Simulation summary

| compound | system | method | remark | result |
|---|---|---|---|---|
| amorphous In-Ga-Zn-O (In:Ga:Zn = 1:3:2) | O atom (of a hydroxyl; neighbours Ga at 1.86 Å (which has 4 O), In at 2.13 Å (5 O); H at 0.973 Å; 0.97 Å from the defect) at interstitial H (charge +1; as a hydroxyl; nearest metals Ga at 2.3 Å, Zn at 2.7 Å, In at 2.7 Å, Ga at 2.9 Å and In at 2.9 Å) | r2SCAN with half a core hole | such values missed their lab check; a learned potential made the glass | chemical shift of the O K absorption edge onset vs. the same atom with the defect absent 2.50 eV; defect-induced shift of the same atom's O K-edge absorption centroid 1.73 eV |
| dissociation of adsorbed MoO2Br into adsorbed MoO2 and Br on Mo(321) | - | harmonic transition-state theory on r2SCAN+rVV10//rev-vdW-DF2 | the same calculation in rev-vdW-DF2 missed its lab check on barriers | decadic logarithm of the forward rate coefficient in s⁻¹ at 200 °C 12.3; decadic logarithm of the forward rate coefficient in s⁻¹ at 300 °C 12.4; decadic logarithm of the forward rate coefficient in s⁻¹ at 400 °C 12.4; log₁₀(k_−1/s⁻¹), reverse step, per site with θ = 1 for each reacting adsorbate, T = 300 °C 4.2 |